Computed values

Q: What does r2SCAN give for PtGd₂As₂ [P6₃/mmc]?
A: The mean atomic volume is 22.7 Å3/atom.

Task: estimate the r2SCAN result for Sn₅Ba [P6/mmm].
Answer: net spin moment 0.00 μB per atom